Compound; System; Theory; Remark; Result
hydroxylated (101) surface of α-cristobalite SiO2, 4.9 OH nm⁻², all single silanols; "reaction O-AlCl2* + H2O → O-AlCl(OH)* + HCl (co-reactant's ligand exchange; following O-H* + AlCl3 → O-AlCl2* + HCl; the grafted Al is bonded to one O and one OH of the surface), lateral cell area of 1.63 nm²"; rev-vdW-DF2//r2SCAN+rVV10; "r2SCAN+rVV10 missed its lab check on barriers; a higher saddle may lie on the way"; "forward reaction barrier from the adsorbed state 1.11 eV; ΔE‡ measured from the infinitely separated reactants 0.16 eV; backward barrier from the adsorbed products 0.44 eV; energetic span δE, max(E_j − E_i) with state j after state i, desorption included 1.14 eV"
H-covered GaP(001), 2×2 reconstructed; "reaction PH3(g) + H* → PH2* + H2(g) (exchange with a surface group; the molecule's H atom bonds to the surface group's H atom, and the rest of the molecule stays on the surface) at a surface P atom, one hydrogen atom per dimer, 1.18 nm² surface cell"; HSE06-D3(BJ)//r2SCAN+rVV10; not checked against measurements; "forward reaction barrier from the adsorbed state 2.06 eV; ΔE‡ measured from the infinitely separated reactants 1.62 eV; backward barrier from the adsorbed products 1.36 eV; energetic span δE, max(E_j − E_i) with state j after state i, desorption included 2.06 eV"
(2×1)-reconstructed Si0.5Ge0.5(100) surface with each dimer atom terminated by one fluorine atom; etch step (*Ge)(*GeF)(*Si)SiF + HF(g) → (*Ge)(*GeF)SiF2 + *SiH (HF breaking the Si-Si back bond), initial coordination shell of Si: F at 1.59 Å, Si at 2.35 Å, two Ge at 2.39 and 2.47 Å, rupture of the 2.35 Å bond, supercell area 1.22 nm²; r2SCAN+rVV10; "this method missed its lab check on barriers; one random arrangement of the alloy"; "ΔE‡ relative to the adsorbed reactants 1.65 eV; transition-state energy minus the sum of the isolated reactant energies 1.06 eV; activation energy of the reverse reaction 1.99 eV"
bare TiN(100) slab; "reaction [C4H9O3P]H* + MoOCl4 → [C4H9O3P]MoOCl3* + HCl at a full inhibitor layer of butylphosphonic acid (bound by BuPO3H2 → PC4H10O3* + ½ H2; 5.6 per nm²), less one molecule per cell,, slab cell with a surface area of 1.78 nm²"; optB88-vdW//r2SCAN+rVV10; "not checked against measurements; the adsorbed precursor is ionized, so this holds only at about one per cell"; transition-state energy relative to the adsorbed state 1.60 eV
Br-covered Ru(0001) (4.0 Br atoms per nm² on the terrace); etch step *RuBr + *Br → RuBr2(g) (the Ru is an adatom, and takes Br from the terrace), A = 1.01 nm² per surface cell; RPBE//r2SCAN+rVV10; "not checked against measurements; a higher saddle may lie on the way"; "activation energy E_a 0.45 eV; backward barrier from the adsorbed product state 0.11 eV"
hydrogen-covered silicon (001)-2×1 surface with its in-plane lattice parameter changed by −3.0%; "reaction GeH4(g) + H* → GeH3* + H2(g) (exchange with a surface group; the two bonds swap partners) at a surface Si atom, lateral cell area of 2.22 nm²"; ωB97M-V//r2SCAN+rVV10 with a CCSD(T) cluster correction; "not checked against measurements; a lower path may exist"; "forward reaction barrier from the adsorbed state 3.01 eV; ΔE‡ measured from the infinitely separated reactants 2.79 eV; backward barrier from the adsorbed products 3.13 eV; energetic span δE, max(E_j − E_i) with state j after state i, desorption included 3.01 eV"
hydroxylated monoclinic ZrO2 (-111) surface with a bridging OH density of 4.5 nm⁻²; reaction MoOF4 → MoOF3* + F*, slab cell with a surface area of 1.33 nm²; ωB97M-V//r2SCAN+rVV10; "r2SCAN+rVV10 missed its lab check on barriers; includes a rearrangement of the surface"; transition-state energy relative to the adsorbed state 1.58 eV
amorphous TiO2 with 4.1 OH per nm²; reaction O-H* + MoO2Cl2 → O-MoO2Cl* + HCl, 1.46 nm² cell; r2SCAN+rVV10; "this method missed its lab check on barriers; a higher saddle may lie on the way; one patch of a glass that a learned potential made"; "transition-state energy relative to the adsorbed state 0.52 eV; transition-state level, with the zero of energy at the separated reactants -0.87 eV"
otherwise clean GaN(10-10), with one In atom in the nearest like top site that isn't bonded to the site; reaction H* + H* → H2(g) (recombinative desorption) at two bonded surface atoms (Ga-H and N-H), 1.32 nm² cell; HSE06-D3(BJ)//r2SCAN+rVV10; r2SCAN+rVV10 missed its lab check on barriers; "reaction barrier 2.53 eV; backward barrier from the adsorbed products 0.69 eV"
otherwise clean Ge(001)-2×1; reaction CH3* + H* → CH4(g) (recombinative desorption) at the two atoms of one dimer (Ge-CH3 and Ge-H), 2.56 nm² cell; r2SCAN+rVV10; this method missed its lab check on barriers; "reaction barrier 2.47 eV; backward barrier from the adsorbed products 1.57 eV"
H-covered In0.5Ga0.5P(001)-2×2; "reaction AsH3(g) + H* → AsH2* + H2(g) (exchange with a surface group; the molecule's H atom bonds to the surface group's H atom, and the rest of the molecule stays on the surface) at a surface P atom, one H on each dimer, 1.28 nm² cell"; rev-vdW-DF2//r2SCAN+rVV10; "not checked against measurements; one random arrangement of the alloy"; "forward reaction barrier from the adsorbed state 1.22 eV; ΔE‡ measured from the infinitely separated reactants 0.93 eV; backward barrier from the adsorbed products 0.69 eV; energetic span δE, max(E_j − E_i) with state j after state i, desorption included 1.22 eV"
Si(001)-(2×1):H surface, apart from the reacting sites; "reaction SiH2Cl2(g) → SiH2Cl* + Cl* (dissociative adsorption; SiH2Cl goes to the Sn atom and Cl to the Si atom) at the two atoms of one dimer (bare Si and bare Sn), lateral cell area of 2.36 nm²"; r2SCAN+rVV10; "this method missed its lab check on barriers; a barrierless path may exist"; "forward reaction barrier from the adsorbed state 0.37 eV; ΔE‡ measured from the infinitely separated reactants -0.06 eV; reverse reaction barrier 1.75 eV; ΔE‡_overall, largest rise from any state to a subsequent one 0.37 eV"